Computed values

| compound | space group | functional | result |
|---|---|---|---|
| O4 Se1 Ti1 | P2_1/c | HSE06, on the structure from r2SCAN+rVV10 | electronic permittivity in HSE06 3.85 |
| F7 O1 P1 | Pm | r2SCAN+rVV10 | density 2.44 g/cm³; energy above competing phases 45 meV/atom; cohesive energy 3.28 eV/atom |